DFT results

Formula, Symmetry, Case, Theory, Calculated E_gap [eV]
Li4SiCS6, #5, -, PBE0@PBE, 2.7
α-stannous pyrophosphate, -, +3% biaxial strain in the (001) plane, PBE0@PBE, 5.2